Relaxed structures from a DFT study of WC (P-6m2); WC-type structure, under a constant hydrostatic tension of 2 GPa, in shear on (0001) along [1-100]

They can include metastable forms, forms that only their symmetry keeps from distorting, and reference structures, such as a clean host or a free molecule. Many lattices were held, and may come from another functional.

The crystal (WC), relaxed in r2SCAN with the lattice free, under a hydrostatic tension of 2 GPa:
{"group": "P-6m2", "cell": {"a": 2.917, "c": 2.84}, "sites": [["C", "1d", "1/3", "2/3", 0.5], ["W", "1a", 0, 0, 0]]}

The crystal (WC), relaxed in r2SCAN with its shear strain held at 1.4% and its other strains free, under a hydrostatic tension of 2 GPa:
{"group": "Cm", "cell": {"a": 5.053, "b": 2.917, "c": 2.84, "beta": 90.8}, "sites": [["C", "2a", 0.3334, 0, 0.5], ["W", "2a", 0.5, 0.5, 0]]}

The crystal (WC), relaxed in r2SCAN with its shear strain held at 3.5% and its other strains free, under a hydrostatic tension of 2 GPa:
{"group": "Cm", "cell": {"a": 5.054, "b": 2.918, "c": 2.843, "beta": 92.0}, "sites": [["C", "2a", 0.1664, 0.5, 0.5], ["W", "2a", 0.0002, 0, 0]]}

The crystal (WC), relaxed in r2SCAN with its shear strain held at 7% and its other strains free, under a hydrostatic tension of 2 GPa:
{"group": "Cm", "cell": {"a": 5.057, "b": 2.92, "c": 2.852, "beta": 94.0}, "sites": [["C", "2a", 0.3343, 0, 0.4997], ["W", "2a", 0.499, 0.5, 0.0003]]}

The crystal (WC), relaxed in r2SCAN with its shear strain held at 10.5% and its other strains free, under a hydrostatic tension of 2 GPa:
{"group": "Cm", "cell": {"a": 5.065, "b": 2.922, "c": 2.867, "beta": 95.97}, "sites": [["C", "2a", 0.1642, 0.5, 0.5018], ["W", "2a", 0.0025, 0, 0.9982]]}

The crystal (WC), relaxed in r2SCAN with its shear strain held at 14% and its other strains free, under a hydrostatic tension of 2 GPa:
{"group": "Cm", "cell": {"a": 5.086, "b": 2.92, "c": 2.887, "beta": 97.92}, "sites": [["C", "2a", 0.1615, 0.5, 0.5059], ["W", "2a", 0.0051, 0, 0.9941]]}

The crystal (WC), relaxed in r2SCAN with its shear strain held at 17.5% and its other strains free, under a hydrostatic tension of 2 GPa:
{"group": "Cm", "cell": {"a": 5.132, "b": 2.909, "c": 2.911, "beta": 99.83}, "sites": [["C", "2a", 0.3423, 0, 0.4866], ["W", "2a", 0.491, 0.5, 0.0134]]}

The crystal (WC), relaxed in r2SCAN with its shear strain held at 21% and its other strains free, under a hydrostatic tension of 2 GPa:
{"group": "Cm", "cell": {"a": 5.192, "b": 2.899, "c": 2.935, "beta": 101.72}, "sites": [["C", "2a", 0.3457, 0, 0.4798], ["W", "2a", 0.4876, 0.5, 0.0202]]}

The crystal (WC), relaxed in r2SCAN with its shear strain held at 12.25% and its other strains free, under a hydrostatic tension of 2 GPa:
{"group": "Cm", "cell": {"a": 5.074, "b": 2.921, "c": 2.876, "beta": 96.95}, "sites": [["C", "2a", 0.163, 0.5, 0.5035], ["W", "2a", 0.0036, 0, 0.9965]]}

The crystal (WC), relaxed in r2SCAN with its shear strain held at 15.5% and its other strains free, under a hydrostatic tension of 2 GPa:
{"group": "Cm", "cell": {"a": 5.103, "b": 2.916, "c": 2.897, "beta": 98.74}, "sites": [["C", "2a", 0.16, 0.5, 0.5089], ["W", "2a", 0.0067, 0, 0.9911]]}

The crystal (WC), relaxed in PBEsol with the lattice free, under a hydrostatic tension of 2 GPa:
{"group": "P-6m2", "cell": {"a": 2.905, "c": 2.832}, "sites": [["C", "1d", "1/3", "2/3", 0.5], ["W", "1a", 0, 0, 0]]}

The crystal (WC), relaxed in PBEsol with its shear strain held at 1.4% and its other strains free, under a hydrostatic tension of 2 GPa:
{"group": "Cm", "cell": {"a": 5.031, "b": 2.905, "c": 2.832, "beta": 90.8}, "sites": [["C", "2a", 0.3334, 0, 0.5], ["W", "2a", 0.5, 0.5, 0]]}

The crystal (WC), relaxed in PBEsol with its shear strain held at 3.5% and its other strains free, under a hydrostatic tension of 2 GPa:
{"group": "Cm", "cell": {"a": 5.032, "b": 2.906, "c": 2.835, "beta": 92.0}, "sites": [["C", "2a", 0.3336, 0, 0.5], ["W", "2a", 0.4998, 0.5, 0]]}

The crystal (WC), relaxed in PBEsol with its shear strain held at 7% and its other strains free, under a hydrostatic tension of 2 GPa:
{"group": "Cm", "cell": {"a": 5.034, "b": 2.908, "c": 2.844, "beta": 94.0}, "sites": [["C", "2a", 0.3343, 0, 0.4998], ["W", "2a", 0.499, 0.5, 0.0002]]}

The crystal (WC), relaxed in PBEsol with its shear strain held at 10.5% and its other strains free, under a hydrostatic tension of 2 GPa:
{"group": "Cm", "cell": {"a": 5.039, "b": 2.912, "c": 2.859, "beta": 95.97}, "sites": [["C", "2a", 0.3359, 0, 0.4986], ["W", "2a", 0.4975, 0.5, 0.0014]]}

The crystal (WC), relaxed in PBEsol with its shear strain held at 14% and its other strains free, under a hydrostatic tension of 2 GPa:
{"group": "Cm", "cell": {"a": 5.057, "b": 2.91, "c": 2.879, "beta": 97.92}, "sites": [["C", "2a", 0.1614, 0.5, 0.5053], ["W", "2a", 0.0052, 0, 0.9947]]}

The crystal (WC), relaxed in PBEsol with its shear strain held at 17.5% and its other strains free, under a hydrostatic tension of 2 GPa:
{"group": "Cm", "cell": {"a": 5.095, "b": 2.902, "c": 2.903, "beta": 99.83}, "sites": [["C", "2a", 0.3425, 0, 0.4878], ["W", "2a", 0.4908, 0.5, 0.0122]]}

The crystal (WC), relaxed in PBEsol with its shear strain held at 21% and its other strains free, under a hydrostatic tension of 2 GPa:
{"group": "Cm", "cell": {"a": 5.152, "b": 2.894, "c": 2.925, "beta": 101.73}, "sites": [["C", "2a", 0.3461, 0, 0.4814], ["W", "2a", 0.4872, 0.5, 0.0186]]}

The crystal (WC), relaxed in PBEsol with its shear strain held at 12.25% and its other strains free, under a hydrostatic tension of 2 GPa:
{"group": "Cm", "cell": {"a": 5.047, "b": 2.91, "c": 2.869, "beta": 96.95}, "sites": [["C", "2a", 0.1629, 0.5, 0.5032], ["W", "2a", 0.0037, 0, 0.9968]]}

The crystal (WC), relaxed in PBEsol with its shear strain held at 15.56% and its other strains free, under a hydrostatic tension of 2 GPa:
{"group": "Cm", "cell": {"a": 5.072, "b": 2.907, "c": 2.889, "beta": 98.77}, "sites": [["C", "2a", 0.1598, 0.5, 0.508], ["W", "2a", 0.0068, 0, 0.992]]}

The crystal (WC), relaxed in RPBE with the lattice free, under a hydrostatic tension of 2 GPa:
{"group": "P-6m2", "cell": {"a": 2.939, "c": 2.861}, "sites": [["C", "1d", "1/3", "2/3", 0.5], ["W", "1a", 0, 0, 0]]}

The crystal (WC), relaxed in RPBE with its shear strain held at 1.4% and its other strains free, under a hydrostatic tension of 2 GPa:
{"group": "Cm", "cell": {"a": 5.091, "b": 2.939, "c": 2.862, "beta": 90.8}, "sites": [["C", "2a", 0.3334, 0, 0.5], ["W", "2a", 0.5, 0.5, 0]]}

The crystal (WC), relaxed in RPBE with its shear strain held at 3.5% and its other strains free, under a hydrostatic tension of 2 GPa:
{"group": "Cm", "cell": {"a": 5.092, "b": 2.94, "c": 2.864, "beta": 92.0}, "sites": [["C", "2a", 0.3336, 0, 0.5], ["W", "2a", 0.4998, 0.5, 0]]}

The crystal (WC), relaxed in RPBE with its shear strain held at 7% and its other strains free, under a hydrostatic tension of 2 GPa:
{"group": "Cm", "cell": {"a": 5.095, "b": 2.943, "c": 2.874, "beta": 94.0}, "sites": [["C", "2a", 0.3343, 0, 0.4998], ["W", "2a", 0.499, 0.5, 0.0002]]}

The crystal (WC), relaxed in RPBE with its shear strain held at 10.5% and its other strains free, under a hydrostatic tension of 2 GPa:
{"group": "Cm", "cell": {"a": 5.103, "b": 2.945, "c": 2.889, "beta": 95.97}, "sites": [["C", "2a", 0.1642, 0.5, 0.5015], ["W", "2a", 0.0025, 0, 0.9985]]}

The crystal (WC), relaxed in RPBE with its shear strain held at 14% and its other strains free, under a hydrostatic tension of 2 GPa:
{"group": "Cm", "cell": {"a": 5.126, "b": 2.943, "c": 2.909, "beta": 97.92}, "sites": [["C", "2a", 0.1614, 0.5, 0.506], ["W", "2a", 0.0053, 0, 0.994]]}

The crystal (WC), relaxed in RPBE with its shear strain held at 17.5% and its other strains free, under a hydrostatic tension of 2 GPa:
{"group": "Cm", "cell": {"a": 5.173, "b": 2.933, "c": 2.933, "beta": 99.83}, "sites": [["C", "2a", 0.3425, 0, 0.4866], ["W", "2a", 0.4908, 0.5, 0.0134]]}

The crystal (WC), relaxed in RPBE with its shear strain held at 12.25% and its other strains free, under a hydrostatic tension of 2 GPa:
{"group": "Cm", "cell": {"a": 5.113, "b": 2.944, "c": 2.898, "beta": 96.95}, "sites": [["C", "2a", 0.1629, 0.5, 0.5036], ["W", "2a", 0.0038, 0, 0.9964]]}

The crystal (WC), relaxed in RPBE with its shear strain held at 15.29% and its other strains free, under a hydrostatic tension of 2 GPa:
{"group": "Cm", "cell": {"a": 5.141, "b": 2.939, "c": 2.917, "beta": 98.62}, "sites": [["C", "2a", 0.16, 0.5, 0.5085], ["W", "2a", 0.0066, 0, 0.9915]]}
